DFT-r2SCAN predicts that an O atom (bonded to 2 Ga and 1 Zn; 3.09 Å from the defect) at an O vacancy (charge 0; the missing O was bonded to 3 Ga; nearest metals Ga at 2.2 Å, Ga at 2.3 Å, Ga at 2.3 Å, Zn at 2.8 Å and Ga at 3.1 Å) in amorphous phase of In-Ga-Zn-O with 1:4:1 cation stoichiometry (remark: such values missed their lab check; a learned potential made the glass; includes a lasting rearrangement of the glass) has a ¹⁷O quadrupolar coupling constant C_Q of -5.14 MHz and a ηQ of 0.86.
PBE0-D4//rev-vdW-DF2 predicts that the sublimation Hf2(C7H17N2O)2(OEt)6(s) → Hf2(C7H17N2O)2(OEt)6(g) (C7H17N2O has SMILES CN(C)CC([O-])CN(C)C) (molecular crystal, SG P1̄, 2 f.u./primitive cell, hypothetical packing from the Ti analog, disordered structure modeled as ordered) (remark: the same calculation in rev-vdW-DF2 missed its lab check on differences between like compounds) has a vibrationless sublimation energy Δ_subE at 0 K of 155.5 kJ/mol, a molar enthalpy of sublimation at T = 298 K, taken as the electronic sublimation energy minus 2RT of 150.5 kJ/mol and a D4 dispersion correction to the static sublimation energy of 180.8 kJ/mol.
r²SCAN molecular dynamics predicts that the recoil ejection of TiO2 from the surface of clean TiN(100) after substituting O for N at 2.8 nm⁻² (Ti at z_top − 0.22 Å (z_top = highest atom), TiO₂ kicked as one unit along the outward normal with its shared ligands, bonded to the surface via 3 Ti-N and 8 O-Ti, A = 0.71 nm², T = 0 K, 16.18 eV recoil, single trajectory) has a normal translational energy of TiO₂ at t = 90.34 fs of 1.68 eV, a normal translational energy of TiO₂ at t = 116.22 fs of 1.26 eV, a normal translational energy of TiO₂ at t = 145.8 fs of 1.00 eV and a normal translational energy of TiO₂ at t = 181.32 fs of 0.80 eV.
DFT-r2SCAN gives Co on Nb's site in B-Nb2O5 [C2/c] (remark: this charge state isn't settled) a nearest-neighbour Co–O distance, charge state +5 of 1.68 Å, a displacement of Co from the lattice site in charge state +5 of 1.49 Å, a nearest-neighbour Co–O distance, charge state +3 of 1.75 Å, a displacement of Co from the lattice site in charge state +3 of 1.36 Å, a nearest-neighbour Co–O distance, charge state -1 of 1.76 Å and a displacement of Co from the lattice site in charge state -1 of 0.24 Å.
PBEsol ΔSCF on r²SCAN+rVV10 geometries gives a surface Cu atom (bonded to 9 Cu, and to O of the adsorbate; 0.1 Å above the adsorbate-free surface's top heavy atom; one of 2 alike) beside intact adsorbed SiMe(OMe)3 on adsorbate-free Cu(111) (adsorbed at a surface density of 1.14 × 10¹⁴ per cm²) (remark: its lab check passed, but had no case like this) a Cu 2p3/2 BE (vs. EF, one-point calibration to experiment) of 932.46 eV and a Cu 2p3/2 relative binding energy (substrate line set to zero) of -0.35 eV.
r²SCAN on r²SCAN+rVV10 geometries gives a surface Al atom (bonded to 3 N and F; 1.8 Å below the adsorbate-free surface's top heavy atom) beside intact adsorbed TiCl4 on AlN(0001), with three F for every four top Al atoms (coverage 1.00 per nm²) (remark: the slab has an unscreened polarization field; a bond of the surface opens) a ground-state Bader charge of Al of 2.42 e and a final-state partial charge on Al from Bader analysis, including the charge of the core hole of 2.68 e.
HSE06-D3(BJ)//r²SCAN+rVV10 gives the etch step (*Ge)(*Si)(*SiH)GeH + H2O2(g) → (*Ge)(*Si)GeH(OH) + *SiH(OH) (H2O2 breaking the Ge-Si dimer bond) on (2×1) Si₀.₅Ge₀.₅(100) with one hydrogen atom chemisorbed on each atom of the surface dimers (reacting Ge with initial Ge–H 1.54 Å, Ge–Si 2.40 and 2.46 Å and Ge–Ge 2.44 Å, 2.46 Å bond cleaved, 1.22 nm² supercell) (remark: its k-points omit Γ, so the gap may be too wide; one random arrangement of the alloy) a computed initial thin-slab band gap including surface states of 2.07 eV, a vacuum-referenced highest occupied eigenvalue of the slab prior to the step of -5.26 eV, a LUMO level of the slab before the etch step (E_vac = 0) of -3.19 eV, a computed E_LUMO − E_HOMO of the reacted thin slab (surface states counted, any gas product removed) of 2.11 eV, a position of the slab's highest occupied electronic level after the step and loss of any gaseous product (vacuum level set to zero) of -5.28 eV and an E_LUMO − E_vac of the slab (after the step, any gaseous product desorbed) of -3.18 eV.
r²SCAN+rVV10 gives a ferroelectric Pca2_1 Hf₀.₅Zr₀.₅O₂(111) film sandwiched between Ru(0001) electrodes under short-circuit conditions (6 cation planes thick, ordered alloy, hcp Ru strained to fit the film, abrupt single-domain model, polarization counted from cubic fluorite, with In in place of all the outermost cations and 1/2 O removed for each outermost cation at its top interface, polarized toward the top interface, planes counted from the interface that the polarization points away from) (remark: not checked against measurements) a DOS(EF) of cation plane 1 of 0.080 per eV per cation, a DOS(EF) of cation plane 2 of 0.0046 per eV per cation, a DOS(EF) of cation plane 3 of 0.00020 per eV per cation, a DOS(EF) of cation plane 4 of 0.00025 per eV per cation, a DOS(EF) of cation plane 5 of 0.0056 per eV per cation and a DOS(EF) of cation plane 6 of 0.071 per eV per cation.